r²SCAN run on La3GaOS5 (Pnma), (001) slab finished: specific surface energy = 0.56 J m⁻²
r²SCAN run on Y3Zr2Sn2Sb (yttrium zirconium tin antimonide) (I4/mmm), (001) slab (remark: on the Y side of (001), next to Y) finished: r2SCAN dissociative adsorption energy of CH4 (adjacent fragments) = 0.87 eV
r²SCAN run on Ta2InC (tantalum indium carbide) (P63/mmc) finished: shear modulus of elasticity = 97 GPa, tensile modulus = 247 GPa
LDA run on Pt-Hg compound PtHg2 (P-62m) finished: shear modulus of elasticity = 17 GPa, tensile modulus = 48 GPa
r²SCAN run on SrZrN2 (P63/mmc) finished: net magnetic moment μ = 0.00 μ_B/atom
r²SCAN run on Cu3PS4 (P-43m) finished: net magnetic moment μ = 0.00 μ_B/atom
r²SCAN+rVV10 run on In3SbSe3 (Pnma) finished: net magnetic moment μ = 0.00 μ_B/atom
r²SCAN run on SrSi4O9 (P21) finished: volume = 14.0 Å³ per atom
r²SCAN run on NaLiBa3Ca5B6N12 (Cm) finished: volume = 14.7 Å³ per atom
r²SCAN+rVV10 run on BaB2O4 (P21/c), (011) slab finished: specific surface energy = 0.73 J m⁻²
GGA-PBEsol run on LaInPo (P4/nmm) finished: heat of formation = -0.85 eV atom⁻¹
r²SCAN+D4 run on BiAuTe (bismuth gold telluride) (P3m1) finished: net magnetic moment μ = 0.00 μ_B/atom